DFT results

Calculations on the reaction Si-O + H2 → Si-H + H-O of one molecule with one Si-O bond in SiO2 with an amorphous structure (reacted configuration for one typical 1.63 Å bond, starting first shell of attacked Si: 4 O, of departing O: 2 Si, starting angle at O 128°) with r²SCAN+rVV10 (remark: a learned potential made the glass) yield a leaving-group distance d(Si–O_lg) at the attacked Si of 2.47 Å, a distance of the molecule's attacking hydrogen atom from the attacked silicon atom of 1.46 Å, a H···H distance (attacking atom of the molecule to transferred atom) of 2.50 Å and a leaving O–transferred H separation of 0.97 Å.
With r²SCAN+rVV10, we obtain for the reaction Si-O + H2O → Si-OH + H-O of one molecule with one Si-O bond in amorphous ZrSiO4 (at one 1.64 Å bond picked for a low transition state, with the attacked Si bonded to 4 O, and the leaving O to 1 Si and 2 Zr at angles of 100° and 137° to the bond, with the molecule beside it, before it reacts) (remark: a learned potential made the glass; other bonds change too) a leaving-group distance d(Si–O_lg) at the attacked Si of 1.63 Å, a Si(attacked)–O(molecule) distance of 3.26 Å, a distance d(O–H) between the molecule's O and the H being transferred of 0.99 Å and a leaving O–transferred H separation of 3.65 Å.
With r²SCAN+rVV10, we obtain for the reaction Si-O + HBr → Si-Br + H-O of one molecule with one Si-O bond in organosilicate glass (SiCOH) with one methyl group to each Si (modelled as Si22C22O33H66) (at one 1.63 Å bond picked as typical, with the attacked Si bonded to 3 O and 1 C, and the leaving O to 2 Si at an angle of 148° to the bond, in the product) (remark: the glass is a bond-switching model) a leaving-group distance d(Si–O_lg) at the attacked Si of 3.24 Å, a Si(attacked)–Br(molecule) distance of 2.22 Å, a distance d(Br–H) between the molecule's Br and the H being transferred of 3.14 Å and a leaving O–transferred H separation of 0.97 Å.
Calculations on the reaction Si-O + HCl → Si-Cl + H-O of one molecule with one Si-O bond in amorphous silicon oxycarbide with 9% C and no H (modelled as Si42C10O64) (at one 1.65 Å bond picked for a low transition state, with the attacked Si bonded to 3 O and 1 C, and the leaving O to 2 Si at an angle of 92° to the bond, with the molecule beside it, before it reacts) with r²SCAN+rVV10 (remark: the glass is a bond-switching model) yield a leaving-group distance d(Si–O_lg) at the attacked Si of 1.66 Å, a Si(attacked)–Cl(molecule) distance of 4.20 Å, a distance d(Cl–H) between the molecule's Cl and the H being transferred of 1.31 Å and a leaving O–transferred H separation of 1.69 Å.
Calculations on the reaction Si-O + HCl → Si-Cl + H-O of one molecule with one Si-O bond in organosilicate glass (SiCOH) with CH2 as a quarter of its bridges (modelled as Si32C16O48H32) (at one 1.62 Å bond picked as typical, with the attacked Si bonded to 3 O and 1 C, and the leaving O to 2 Si at an angle of 142° to the bond, with the molecule beside it, before it reacts) with r²SCAN+rVV10 (remark: the glass is a bond-switching model) yield a leaving-group distance d(Si–O_lg) at the attacked Si of 1.62 Å, a Si(attacked)–Cl(molecule) distance of 4.47 Å, a distance d(Cl–H) between the molecule's Cl and the H being transferred of 1.32 Å and a leaving O–transferred H separation of 5.69 Å.
Calculations on the reaction Si-O + H2 → Si-H + H-O of one molecule with one Si-O bond in HfSiO4 with an amorphous structure (reacted configuration for one typical 1.62 Å bond, starting first shell of attacked Si: 4 O, of departing O: 2 Si, starting angle at O 133°) with r²SCAN+rVV10 (remark: a learned potential made the glass; other bonds change too) yield a leaving-group distance d(Si–O_lg) at the attacked Si of 2.82 Å, a distance of the molecule's attacking hydrogen atom from the attacked silicon atom of 1.46 Å, a H···H distance (attacking atom of the molecule to transferred atom) of 3.22 Å and a leaving O–transferred H separation of 0.97 Å.
Calculations on the reaction Si-O + H2O → Si-OH + H-O of one molecule with one Si-O bond in carbon-doped oxide (SiCOH) with two CH3 for every three Si (amorphous Si27C18O45H54 model) (in the reaction product, for a 1.63 Å bond chosen as representative, where the Si under attack was bound to 3 O and 1 C and the departing O to 2 Si at 145° to the bond) with r²SCAN+rVV10 (remark: the glass is a bond-switching model) yield a leaving-group distance d(Si–O_lg) at the attacked Si of 3.02 Å, a Si(attacked)–O(molecule) distance of 1.63 Å, a distance d(O–H) between the molecule's O and the H being transferred of 2.90 Å and a leaving O–transferred H separation of 0.97 Å.
Calculations on the reaction Si-O + H2 → Si-H + H-O of one molecule with one Si-O bond in Si36O75H6 model of amorphous SiO2 with a 1:6 OH-to-Si ratio (precursor state, intact molecule beside a representative 1.61 Å bond in a 157° Si–O–Si bridge, target Si bound to 4 O, departing O to 2 Si) with r²SCAN+rVV10 (remark: the glass is a bond-switching model) yield a leaving-group distance d(Si–O_lg) at the attacked Si of 1.61 Å, a distance of the molecule's attacking hydrogen atom from the attacked silicon atom of 2.82 Å, a H···H distance (attacking atom of the molecule to transferred atom) of 0.74 Å and a leaving O–transferred H separation of 2.60 Å.